HfMo2 intermetallic [I4/mmm, no. 139] by r2SCAN → principal component of the electric field gradient at the hafnium site -4.69 ×10²¹ V/m², Hf-site field-gradient asymmetry parameter 0.00, magnitude of the Hf quadrupole coupling constant 382 MHz, highest-frequency Hf NQR line 81.9 MHz, principal component of the electric field gradient at the molybdenum site 2.50 ×10²¹ V/m², Mo-site field-gradient asymmetry parameter 0.00